Simulation summary

Lu3SbO7 (space group Cmcm) by r²SCAN → volume 13 Å³/atom